formula, symmetry, system, functional, E_vac − EF [eV]
NbRh5, -, "(100) film, thickness ≈ 8 Å, Mo substituted for the outermost Nb", r2SCAN, 4.87
TiCoAs, Pnma, "(010) surface, 3.7 Å film", HSE06, 4.39
SrRhNiGa2(100), I-4m2, thickness t = 8.2 Å, HSE06, 3.71
IrCo2Ga, F-43m, "(110) surface, 4.1 Å film", r²SCAN+rVV10, 4.82